Simulation summary

At the HSE06 level, a Co interstitial defect in diamond cubic Si (defect charge +1, spin magnetic moment 2 μB) shows a distance from Co to Si (the 4 nearest Si) of 2.42 Å, a stretching force constant between Co and Si (the 4 nearest Si) of 2.8 eV/Å², a distance from Co to Si (the 5th to 10th nearest Si) of 2.73 Å and a stretching force constant between Co and Si (the 5th to 10th nearest Si) of 1.2 eV/Å².